First-principles data

intermetallic Zr₃Co₂Al (space group Fd3̄m, No. 227) was studied in DFT-PBE, where its highest spin magnetic moment among all atomic sites equals 0.000 μ_B. Within DFT-PBEsol, indium gallium aluminum sulfide (In₂GaAlS₆) (space group P6̄m2, No. 187) is found to have an isotropic shear modulus μ (Hill approximation) of 30.07 GPa, a VRH-averaged elastic modulus E of 80.47 GPa, an elastic tensor component C11 of 117.0 GPa, an elastic tensor component C12 of 82.74 GPa and an elastic tensor component C13 of 48.33 GPa. TaWSi2C4 (space group P3m1) (-1.6% biaxial strain in the (0001) plane) was studied in DFT-PBE, where its mean atomic volume equals 11.8 Å3/atom. intermetallic Co₃Pd (space group Imm2, No. 44) (ferromagnetic) was studied in TPSS (remark: doubtful: it includes the strain energy of another functional's geometry), where its E_form equals 0.09 eV per atom. Within rev-vdW-DF2, hafnium zirconium sulfide (HfZr₂S₆) (space group P3̄m1, No. 164) (ε_biax = -1.5% in the (0001) plane) is found to have a mean atomic volume of 18.8 Å3/atom. palladium germanide (Pd₃Ge₂) (space group P6̄m2, No. 187) was studied in DFT (LDA) (remark: doubtful: it includes the strain energy of another functional's geometry), where its E_form equals -0.33 eV per atom. cadmium mercury telluride (Cd₂HgTe₃) (space group I4̄m2, No. 119) (ε_biax = -0.8% in the (001) plane) was studied in PET-OMAD-S (machine-learned potential), where its lowest optical phonon frequency at Γ (imaginary shown as negative) equals 21.78 cm-1. intermetallic Mn₇PtPd₆ (space group P4/mmm, No. 123) was studied in DFT-PBEsol, where its magnetization M equals 2.19 Bohr magnetons per atom.